{"compound": "cubic yttrium(III) oxide", "system": "Oᵢ–Hf_Y complex, C1 geometry, q = -1", "method": "PBEsol at r2SCAN's lattice", "length of the defect's O-Hf bond [Å]": 2.061}